According to N12, TaSn3S4Se4 (space group Pm, No. 6) (remark: doubtful: it includes the strain energy of another functional's geometry) has a formation energy of -0.44 eV per atom.

According to r2SCAN+SOC, the (110) surface of Pd2AgSb (space group Fm-3m) (4.6 Å film) has a density of states within about 0.2 eV of the Fermi level of 0.457 states/eV per atom.

At the r2SCAN level, a (010) slab of BiGaSe3 (space group P21/m, No. 11) (d_slab = 11.7 Å) (remark: doubtful: the cells may differ in a second way, such as a distortion that only some of them made, so their differences needn't come from the stated change) shows a theoretical band gap of 1.47 eV.

At the HISS level, La2Rh3AuSb4 (space group P-4m2, No. 115) shows a density of states within about 0.4 eV of the Fermi level of 0.316 states/eV per atom.

At the WC level, the (110) surface of NbW2Mo8 (space group C2/m) (8.3 Å film) shows a density of states within about 0.2 eV of the Fermi level of 0.929 states/eV per atom.

According to PBEsol+DMFT, Mn substituting for Cr in Hf2CrN3 (space group P-3m1) (1 in 8) has a largest lasting moment of a d shell in the paramagnet of 4.532 μB and a largest instantaneous moment of a d shell of 4.587 μB.

According to PBEsol, H substituting for O in rhombohedral KNbO3 (space group R3m) (1 in 21) has a theoretical widest gap near the Fermi level of 1.646 eV and a theoretical gap between filled and empty levels of 0.000 eV.

According to LDA, Ta2V2GeSi (space group P4mm) has a density of states within about 0.4 eV of the Fermi level of 0.580 states/eV per atom.

According to HSE06, FrRbMnF6 (space group F-43m, No. 216) has a largest spin moment on one atom of 2.663 μB.

According to rev-vdW-DF2, Bi substituting for Se (site 4 of 4) in InGaSe2 (space group P3m1) (1 in 16) (remark: doubtful: the moment doesn't fit the electron count, so bands are partly filled on this k-mesh) has a net spin moment of the cell of 0.556 μB and a largest spin moment on one atom of 0.164 μB.

At the BEEF-vdW level, a (101) slab of Ir4CoAl5 (space group P4/mmm, No. 123) (d_slab = 11.6 Å) shows a work function of 4.39 eV.

According to PBEsol, La2CoSiGe (space group Cm, No. 8) has a formation energy of -0.66 eV per atom.